Computed values

Task: estimate the DFT-r2SCAN result for the point defect V_In in bixbyite In2O3.
Answer: (0/-3) charge transition level above the VBM 1.30 eV

Q: What does DFT-HSE06 give for the point defect Sb_Sn in stannite-type Ag2ZnSnS4?
A: The (+1/0) charge transition level above the VBM is 0.98 eV and the (+1/0) charge transition level below the CBM is 0.36 eV.

Task: estimate the DFT-HSE06 result for interstitial Al in CaAl4S7 (Pmn21) (remark: further charges may be stable).
Answer: (+3/+2) charge transition level above the VBM 0.93 eV, (+3/+2) charge transition level below the CBM 3.59 eV, (+2/+1) charge transition level above the VBM 2.05 eV, (+2/+1) charge transition level below the CBM 2.47 eV, (+1/-1) charge transition level above the VBM 3.78 eV and (+1/-1) charge transition level below the CBM 0.74 eV

Q: What does DFT-HSE06 give for W vacancy in Cu6SnWS8 (F-43m)?
A: The (0/-1) charge transition level above the VBM is 0.31 eV, the (0/-1) charge transition level below the CBM is 1.29 eV, the (-1/-2) charge transition level above the VBM is 1.40 eV and the (-1/-2) charge transition level below the CBM is 0.20 eV.

Q: What does r2SCAN+rVV10 with HSE06 band edges give for the point defect Zr_Bi in stibnite-type Bi2S3 (4c (0.01, 0.25, 0.17)) (remark: further charges may be stable)?
A: The (+2/+1) charge transition level above the VBM is 0.32 eV, the (+2/+1) charge transition level below the CBM is 1.66 eV, the (+1/-1) charge transition level above the VBM is 1.92 eV and the (+1/-1) charge transition level below the CBM is 0.07 eV.

Q: What does DFT-HSE06 give for the point defect Be_i in CdBeSe2 (Pna21, #33)?
A: The (+2/+1) charge transition level above the VBM is 1.87 eV, the (+2/+1) charge transition level below the CBM is 0.95 eV, the (+1/0) charge transition level above the VBM is 2.58 eV, the (+1/0) charge transition level below the CBM is 0.23 eV, the (0/-1) charge transition level above the VBM is 2.64 eV and the (0/-1) charge transition level below the CBM is 0.18 eV.

Task: estimate the r2SCAN+rVV10 with HSE06 band edges result for the point defect V_Cs in Cs5Nb2S4Cl9 (Immm, #71) (Wyckoff position 2a (0, 0, 0)) (remark: further charges may be stable).
Answer: (0/-1) charge transition level above the VBM 0.96 eV and (0/-1) charge transition level below the CBM 1.73 eV

Q: What does DFT-HSE06 give for N on S's site in SrSbS2F (P-1) (site 2i at 0.16 0.38 0.38) (remark: further charges may be stable)?
A: The (+1/-1) charge transition level above the VBM is 1.28 eV and the (+1/-1) charge transition level below the CBM is 0.78 eV.